DFT results

- interstitial O in amorphous In-Ga-Zn oxide (In:Ga:Zn = 3:2:1), at a site where it rests at charge 0 as a peroxide ion, with O bonded to Ga at 1.94 Å, Ga at 2.00 Å, and O bonded to Zn at 1.97 Å, Zn at 2.35 Å: hybrid DFT (HSE06) (remark: a learned potential made the glass; not checked against measurements, and a related check on crystals missed; one site in one model) (0/2-) defect level above the top of the valence band 1.68 eV
- a-InGaZnO$_{4}$ at a low density of 4.75 g/cm³, O atom (bonded to 2 In, 1 Ga and 1 Zn; 2.74 Å from the defect) at an O vacancy holding two H (charge 0; as two H on metals; the missing O was bonded to 2 In, 1 Ga and 1 Zn; nearest metals In at 2.0 Å, Ga at 2.3 Å, In at 2.5 Å, Zn at 2.5 Å and Zn at 3.4 Å): DFT (r2SCAN) (remark: such values missed their lab check; a learned potential made the glass) ¹⁷O quadrupolar coupling constant C_Q 2.60 MHz, asymmetry parameter η of the electric field gradient tensor 0.67
- tetragonal rutile tin dioxide, Nb$_{Sn}$–Zn$_{Sn}$, charge -1, atom: O with 1 Nb at 1.87 Å, 1 Sn at 2.05 Å and 1 Zn at 2.32 Å, 1.9 Å from the defect: DFT (r2SCAN) ground-state partial charge on oxygen from Bader analysis -1.18 e, O Bader charge variation ΔQ with respect to the perfect lattice 0.11 e
- H/Si(100)-(2×1) (1 ML, one H per dimer atom), F atom (bonded to Si of the surface; one of 2 alike) of reacted SF4 (split into F2S (on Si) and 2 × F (on Si)), coverage 0.85 per nm²: r²SCAN ΔSCF on r²SCAN+rVV10 geometries (remark: not checked against measurements; other products may be lower) F 1s BE shift (ref. average of the inequivalent S-bonded F atoms in SF$_{4}$ gas) -3.71 eV, initial-state part of the F 1s shift (relative to F bonded to S in gaseous SF4, the mean over its unlike such atoms) -1.98 eV, final-state (screening) part of the F 1s shift (relative to F bonded to S in gaseous SF4, the mean over its unlike such atoms) -1.73 eV
- gas-phase dissociative electron attachment e⁻ + AsH2(SiMe3) → AsH2⁻ + SiMe3: r²SCAN-D4//ωB97X-D3(BJ) (remark: not checked against measurements) thermochemical threshold at 0 K 1.64 eV
- α-cristobalite SiO$_{2}$(101) slab bearing 4.9 single silanols (≡Si-OH) per square nanometer of surface, band of the C-C stretch of CH bonded to two C and Hf (mixed with the skeletal bend at HfH bonded to five C, N and O; the lower in wavenumber of 2 such; one mode per cell) at the reacting site after the step O-Hf(C5H5)(NMe2)2* → O-HfH(C5H5)(NMe2)* + MeN=CH2 (earlier: HfCp(NMe2)3 binds at O-H and loses NMe2 as HNMe2), 1.6 nm² cell: r²SCAN+rVV10 (remark: not checked against measurements; the product may have lower forms) infrared band strength per cell for out-of-plane polarisation 0.3 km/mol
- the reaction CH4* → CH3* + H* on Ru(10-11): RPBE//rev-vdW-DF2 (remark: the reactant is unbound in this method, so this means little) reaction barrier measured from the adsorbed reactant 0.73 eV
- amorphous Al2O3 with 7.2 OH per nm², reaction C2H5O* + H2 → EtOH + H* at a full inhibitor layer of ethanol (bound by EtOH + OH* → C2H5O* + H2O; 5.4 per nm²), 1.11 nm² cell, gas at 10 Pa: transition-state theory on r²SCAN+rVV10 (remark: this method missed its lab check on layers' densities and losses; one patch of a glass that a learned potential made; the reference surface relaxed to a lower form; the slab has a lower form) Arrhenius activation energy for reaction from the adsorbed state (250 °C) 1.45 eV, log10 of the forward prefactor in s⁻¹ at 250 °C, with the adsorbed state as the initial state 11.3, base-10 logarithm of the unimolecular rate constant from the adsorbed state in s⁻¹ at 250 °C -2.6, log10 k$_{r}$ (reverse reaction, k$_{r}$ in s⁻¹) at 250 °C 12.8, E$_{a}$,des of the gaseous product at 250 °C (Arrhenius) 0.69 eV, log10 of the pre-exponential of the product desorption step in s⁻¹ at 250 °C 18.1
- gas-phase ligand-exchange reaction GeCl$_{4}$ + Si$_{2}$H$_{6}$ → GeHCl$_{3}$ + SiH$_{3}$SiH$_{2}$Cl: ωB97X-D3(BJ) entropy of activation at 298 K with respect to the free reactants (singlet channel, 1 bar standard state) -141.0 J/(mol K), ZPE(TS) − ΣZPE(isolated reactants) for the singlet path 3.3 kJ mol⁻¹
- monoclinic HfO2 (space group P21/c), Te on O's site, on the O site with 3 Hf neighbours at a mean 2.08 Å, net spin 0 μB at charge 0 and 1 μB at charge -1: DFT (r2SCAN) total mass-weighted distortion ΔQ (0/-1) 2.32 amu^½ Å, maximum displacement of any atom between the q = 0 and q = -1 geometries 0.16 Å
- one As atom filling a single Ru vacancy 2.1 Å beneath the Al/Ru-terminated (110) facet of RuAl: BEEF-vdW on rescaled rev-vdW-DF2 geometries (remark: the same calculation in rev-vdW-DF2 missed its lab check on pure metals) substitution energy of As for Ru (As referenced to gas-phase AsH$_{3}$ minus 3/2 H$_{2}$, Ru to solid Ru) 0.20 eV, segregation energy ΔE$_{seg}$ referenced to a like site 4.2 Å beneath the surface (negative values favour this site) -0.46 eV
- an isolated pair of neutral Li and F atoms, lowest electronic state found, relative to the separate atoms: scalar-relativistic MP2 (remark: not checked against measurements) E$_{int}$ at R = 0.4 Å 140.6 eV, E$_{int}$ at R = 0.45 Å 105.2 eV, E$_{int}$ at R = 0.5 Å 81.86 eV, E$_{int}$ at R = 0.6 Å 53.63 eV, E$_{int}$ at R = 0.7 Å 33.16 eV, E$_{int}$ at R = 0.8 Å 18.25 eV